Computed values

## Sr2Ir2InSi [P4mm]
DFT (r2SCAN) results
states at the Fermi level: 0.46 per eV per atom

## MgAg4Sn [C2/m]
DFT (r2SCAN) results
states at the Fermi level: 0.25 per eV per atom

## Ce3NiPt2In3 [P-62m]
DFT (r2SCAN) results
states at the Fermi level: 1.47 per eV per atom

## Ti5TaIr6 [Immm]
DFT (r2SCAN) results
states at the Fermi level: 0.57 per eV per atom

## LaYPd4Sn2 [P-6m2]
DFT (r2SCAN) results
states at the Fermi level: 0.52 per eV per atom

## RbK2Cu2Cl6 [C2/m]
r2SCAN+U+rVV10 results
states at the Fermi level: 0.42 per eV per atom

## Remeika phase La3Ru4Sn13
DFT (r2SCAN) results
states at the Fermi level: 0.43 per eV per atom

## Pd5Cu2Au [I4/mmm]
DFT (r2SCAN) results
states at the Fermi level: 0.78 per eV per atom

## SrCu6P2 [P4/mmm]
DFT (r2SCAN) results
states at the Fermi level: 0.25 per eV per atom

## Y2ZrPd5Al2 [P4/mbm]
DFT (r2SCAN) results
states at the Fermi level: 0.59 per eV per atom

## Y3Rh3In2Sn [Amm2]
DFT (r2SCAN) results
states at the Fermi level: 0.61 per eV per atom

## LaRuGa4 [Cmcm]
DFT (r2SCAN) results
states at the Fermi level: 0.44 per eV per atom